Simulation summary

Randomly placed In atoms on Ru sites in Ru (P63/mmc) (12.0 per 100 lattice sites) was studied in PBEsol, where its theoretical density equals 12.2 g/cm^3 and its ΔV/V_0 vs. the defect-free crystal with equal site count (uncertainty ≥ 0.5 percentage points) equals 5.5 %.
a near-interface Ga dangling bond backed by three N, SiO2 on the polar faces of Al0.25Ga0.75N (0.6 Å into the Al0.25Ga0.75N from interface 1, the metal face, (0001), of Al0.25Ga0.75N against SiO2, total charge 0, reaction: among the atoms of Ga• + HCl, a step that breaks Ga-Cl, Ga-H, Ga-O and Cl-H and forms Al-Cl and O-H) was studied in r2SCAN+rVV10 (remark: one path at one site in one model; may include a change elsewhere in the stack; not checked against measurements), where its initial-state energy on the reaction path, measured from the bare neutral dangling bond and isolated HCl equals -0.66 eV and its E_FS − E(DB⁰) − E(HCl, gas) equals -1.59 eV.
Within r2SCAN ΔSCF, a Ga atom (neighbours O at 1.82, 1.82 and 1.87 Å; H at 1.66 Å; nearest metal Ga at 3.05 Å; 1.66 Å from the defect) at an O vacancy holding one H (charge +1; as H on metal; the missing O was bonded to 2 Ga and 1 Zn; nearest metals Ga at 1.8 Å, Zn at 2.0 Å, Ga at 2.8 Å, Ga at 3.5 Å and Ga at 3.6 Å) in amorphous gallium zinc oxide with an atomic Ga:Zn ratio of 1:1 (remark: not checked against measurements; a learned potential made the glass; without the cell's charged background, about 0.2 eV higher per unit of positive charge) is found to have a Ga 2p XPS binding energy shift vs. the mean over Ga atoms in the defect-free film of 0.40 eV.
The band of the O-H stretch of OH bonded to Hf (the lower in wavenumber of 2 such; one mode per cell) at the reacting site after the step Hf-O-H* + SiH(NMe2)3 → Hf-O-SiH(NMe2)2* + HNMe2 (earlier: HfCl4 binds at O-H and loses Cl as HCl, then H2O replaces the grafted group's Cl with OH, releasing HCl (three times)) on low-cristobalite SiO2(101) (single-silanol coverage: 4.9 nm⁻²) (1.6 nm² cell) was studied in rev-vdW-DF2 (remark: the product may have lower forms), where its mean bond distance of the stretching bonds equals 0.972 Å.
interstitial O near the interface of SiO2 on Si0.5Ge0.5(001) strained to Si (0.4 Å into the Si0.5Ge0.5 from interface 1, bonded to 1 Ge + 1 Si at charge 0, Fermi level at the VBM of Si0.5Ge0.5, against O2 molecules) was studied in HSE06 (remark: one site in one model; includes a wider rearrangement of the stack; not checked against measurements), where its formation energy of the 0 charge state equals -2.77 eV.
SiH2CH3 adsorbed on Si-terminated tetragonal WSi2(112) precovered with 4.0 N(CH3)2 per nm² (1.24 nm² cell) was studied in RPBE//rev-vdW-DF2 (remark: the same calculation in rev-vdW-DF2 missed its lab check on clean surfaces), where its ΔE_f (vs. CH4(g), SiH4(g), H2(g)) equals 0.92 eV.
C on the Zn site in MgZn7Se8 (F-43m, cubic) (an ordered alloy, on the 24g site with 4 Se neighbours at a mean 2.46 Å) was studied in DD-RSH-CAM, where its C–Se nearest-neighbour bond length for charge -1 equals 1.93 Å and its magnitude of the C displacement from its lattice site for defect charge -1 equals 1.36 Å.
The reaction AsH2C(CH3)3(g) + CH3* → AsHC(CH3)3* + CH4(g) (exchange with a surface group; the molecule's H atom bonds to the surface group's C atom, and the rest of the molecule stays on the surface) at a surface Ga atom on otherwise adsorbate-free GaAs(110) surface (a neighbouring As bears H, 1.35 nm² cell) was studied in r2SCAN+rVV10 (remark: not checked against measurements), where its E_a (relative to the adsorbed state) equals 1.21 eV, its apparent activation energy (TS relative to the separated reactants) equals 0.11 eV and its E_b,rev referenced to the adsorbed products equals 1.22 eV.
N on the O site adjacent to Si on the Al site in alpha-Al2O3 (charge -2, C1 symmetry, local vibrational mode: the only one, shared by the defect's N and Si) was studied in r²SCAN, where its proportion of the vibrational mode's kinetic energy localised on the nitrogen of the defect equals 0.66, its proportion of the vibrational mode's kinetic energy localised on the silicon of the defect equals 0.22 and its angle between the c axis and the displacement of the defect N atom equals 67 deg.
Within rev-vdW-DF2, solid Fe(C10H14O2)(CO)3 (C10H14O2 has SMILES CCCC(=O)OC1=CC=CCC1) (molecular crystal, space group P21/c, 4 formula units per primitive cell) is found to have a crystal density of 1.579 g/cm^3, a unique-axis cell parameter of 19.956 Å and a lowest Γ-point optical phonon wavenumber of 22 cm^-1.
Within DD-r2SCAN, Zn on the Ge site in rutile GeO2 (P4_2/mnm, tetragonal) (net spin 2 μB at charge 0 and 1 μB at charge -1, in a metastable form at charge 0) is found to have a mass-weighted displacement ΔQ between charge states 0 and -1 of 3.32 amu^½ Å and a largest single-atom relaxation between charge states 0 and -1 of 0.22 Å.
the gas-phase ligand-exchange reaction PtHCl(CO)2 + AlH3 → PtH2(CO)2 + AlH2Cl was studied in r2SCAN-D4//ωB97X-D3(BJ) (remark: not checked against measurements), where its ΔH of reaction at 298 K equals -122.1 kJ mol⁻¹.
Within r2SCAN ΔSCF on r2SCAN+rVV10 geometries, a Ta atom (bonded to 5 Cl, and to O of the surface) of intact adsorbed TaCl5 on clean m-HfO2(001) (coverage 0.95 per nm²) (remark: not checked against measurements; the surface is metastable, as it has a lower form; at best metastable, as a reacted form is lower; less sure for a transition metal in a compound) is found to have a Ta 4f7/2 binding energy shift relative to Ta bonded to 5 Cl in gas-phase TaCl5 of -1.33 eV, a Ta 4f7/2 XPS shift due to initial-state effects, relative to Ta with 5 bonded Cl neighbors in TaCl5 vapor of 0.09 eV and a final-state contribution to the Ta 4f7/2 core-level shift relative to Ta bonded to 5 Cl in gas-phase TaCl5 of -1.42 eV.
Pt in place of one Si atom 3.4 Å below the Si/Ti-terminated TiSi(210) surface (axes b < c < a) was studied in rev-vdW-DF2, where its Pt z-coordinate relative to the top atoms of the clean slab (positive towards vacuum) equals -3.32 Å, its off-site relaxation distance of platinum equals 0.05 Å, its shortest Pt–Si distance equals 2.39 Å, its shortest Pt–Ti distance equals 2.56 Å, its Pt Bader charge equals -2.06 e and its maximal displacement magnitude among host atoms equals 0.08 Å.
Within r2SCAN+rVV10, one H2O molecule in non-crystalline GeSe2 (at one cell's lowest site, centred 2.98 Å from the nearest atom of the undisturbed glass, closest contact H to Se 2.59 Å, at rest) (remark: a learned potential made the glass) is found to have a sum of the net Bader charges of the molecule's atoms of -0.03 e, a longest molecular bond length of 0.972 Å, a largest single-atom displacement of the glass network of 0.22 Å and a glass-network distortion energy ΔE_dist of 0.05 eV.
Within RPBE//r2SCAN+rVV10, a neutral Sn atom on In's site in InN(0001)-(2×2)-In_ad, clean surface (1.30 nm² cell) (remark: r2SCAN+rVV10 missed its lab check; its electronic state is in doubt; the polar slab has an unscreened field) is found to have a threefold-site surface segregation energy relative to the fifth atomic layer (negative if favorable) of 0.15 eV.